DFT results

According to r2SCAN shifted to the HSE06 gap, RbAlBP2O8(OH) [P21/c] has a n∞ of 1.55, a clamped-ion dielectric permittivity ε(∞) of 2.42, a n at 589 nm of 1.56, a zero-frequency electronic birefringence Δn(0) of 0.010, a Δn(589 nm) of 0.010 and a V-number of 95.
According to r²SCAN, Mg2In3CrS8 [R-3m, #166] has an energy above the hull (EAH) of 18 meV/atom, an energy of cohesion of 3.77 eV/atom and a density ρ of 3.86 g/cm³.
At the r²SCAN level, ScNi4Sn6 [I-42m, #121] shows a calculated band gap of 0.00 eV.
According to r²SCAN, Cs2GeO3 [P21/c, #14] has a m*_DOS (electrons) of 0.42 m0, a 300 K effective density of conduction-band states NC of 6.9e+18 cm⁻³, an energy separation to the next conduction band of 0.53 eV, an effective mass of a hole (m*h) of 46 m0, a density of states effective mass of holes of 15 m0 and an effective density of states in the valence band at 300 K of 1.5e+21 cm⁻³.